Simulation summary

compound  symmetry  theory  result  lab value
orthorhombic MoNiB2  #62  r2SCAN  density 8.05 g/cm³; energy above competing phases -3 meV/atom; cohesive energy 6.08 eV/atom; states at Fermi level 0.28 per eV per atom  -
monoclinic MgZnSi2O6  #15  r2SCAN  density 3.93 g/cm³; cohesive energy 5.70 eV/atom  -
orthorhombic LiB5C  #19  r2SCAN+rVV10  density 1.84 g/cm³; energy above competing phases 186 meV/atom; cohesive energy 5.94 eV/atom  -
monoclinic NbH3As2O9  #9  r2SCAN  density 3.69 g/cm³; energy above competing phases 28 meV/atom; cohesive energy 4.54 eV/atom  -
B2AsS  P-3m1  r2SCAN+rVV10  density 3.85 g/cm³; energy above competing phases 148 meV/atom; cohesive energy 4.84 eV/atom  -
monoclinic Li2BrO2(ClO2)  #8  r2SCAN+rVV10  density 2.59 g/cm³; energy above competing phases 239 meV/atom; cohesive energy 2.94 eV/atom  -
orthorhombic Na2HPO4  #31  r2SCAN  density 2.27 g/cm³; energy above competing phases 27 meV/atom; cohesive energy 4.55 eV/atom  Na2HPO4 (nahpoite, P21/m): density = 2.58 g/cm³ (X-ray density from cell)
tetragonal BaPd2P2  #139  r2SCAN  density 6.49 g/cm³; energy above competing phases 67 meV/atom; cohesive energy 4.24 eV/atom; states at Fermi level 0.62 per eV per atom  -